{"compound": "3C-SiC (F-43m) at a substitutional N doping level of 4.5×10²⁰/cm³ (0.926% of C sites)", "system": "regularly spaced neutral dopants, constrained to the pristine r2SCAN cell, no SO coupling", "method": "TASK on r²SCAN geometries", "remark": "not checked against measurements", "penetration of the Fermi level into the conduction band [eV]": 0.316}
{"compound": "3C-SiC (F-43m) containing 1.5×10²¹ cm⁻³ of substitutional Bi_C (3.12% of the C sublattice)", "system": "regularly spaced neutral dopants, constrained to the pristine r2SCAN cell, no SO coupling", "method": "DFT-r2SCAN", "remark": "not checked against measurements", "EF − E_CBM of the pure host at equal electron concentration with a homogeneous compensating background charge [eV]": 0.644}
{"compound": "β-Ga2O3 (space group C2/m) doped with 3.2×10²¹ cm⁻³ Hf (8.33% substitution on the Ga sublattice)", "system": "ordered neutral dopants, site CN = 6 (O neighbors), undoped-host lattice (r2SCAN), w/o SOC", "method": "HSE06 on r²SCAN geometries", "remark": "not checked against measurements", "εF − εc for rigid undoped-host bands at matched electron concentration [eV]": 1.933, "rigid-band density of states at the Fermi level of the undoped host at the same electron concentration [per eV per cm³]": 3.4e+21}
{"compound": "Si3Ge (P-4m2) with P on 4.17% of the Si sites (1.5×10²¹ cm⁻³)", "system": "ordered alloy, periodic array of neutral dopants, site beside 4 Si, at the undoped r2SCAN lattice, site symmetry -42m, no spin-orbit coupling", "method": "HSE06 on r²SCAN geometries", "remark": "not checked against measurements; another form is close in energy, and other methods may prefer it; the sampled k-points may miss some valleys", "penetration of the Fermi level into the conduction band [eV]": 0.518}
{"compound": "3C-SiC (F-43m) containing 3.0×10²¹ cm⁻³ of substitutional N_C (6.25% of the C sublattice)", "system": "regularly spaced neutral dopants, constrained to the pristine r2SCAN cell, no SO coupling", "method": "HSE06 on r²SCAN geometries", "remark": "not checked against measurements", "EF − E_CBM of the pure host at equal electron concentration with a homogeneous compensating background charge [eV]": 1.017}
{"compound": "Si3Ge (P-4m2) with As on 3.12% of the Ge sites (3.8×10²⁰ cm⁻³)", "system": "ordered alloy, periodic array of neutral dopants, at the undoped r2SCAN lattice, no spin-orbit coupling", "method": "HSE06 on r²SCAN geometries", "remark": "not checked against measurements; the sampled k-points may miss some valleys", "penetration of the Fermi level into the conduction band [eV]": 0.314}
{"compound": "β-Ga2O3 (space group C2/m) doped with 1.6×10²¹ cm⁻³ Cl (2.78% substitution on the O sublattice)", "system": "charge-neutral periodic doping, site bonded to 3 gallium atoms (1 tetrahedral), cell fixed to the undoped r2SCAN lattice, dopant site symmetry m, no spin-orbit interaction", "method": "TASK on r²SCAN geometries", "remark": "not checked against measurements", "penetration of the Fermi level into the conduction band [eV]": 1.275}
{"compound": "Ge-doped InGaZnO4 (R3m, 11.1% of Ga sites substituted, 1.4×10²¹ cm⁻³)", "system": "Ga/Zn layer-ordered crystal, periodic neutral dopants, pristine r2SCAN cell, no SOC", "method": "HSE06 on r²SCAN geometries", "remark": "not checked against measurements", "EF − E_CBM of the pure host at equal electron concentration with a homogeneous compensating background charge [eV]": 1.374}